First-principles data

According to PBE0, AuBS₂ (space group P2₁, monoclinic) has a theoretical Eg of 2.28 eV.
According to PET-OMAD-S (machine-learned potential), Zr₁₂In₂BiSb (space group Fm-3, cubic) has a transverse wave speed cT in a polycrystalline solid of 2.111 km/s and a Debye temperature from elastic constants of 253.1 K.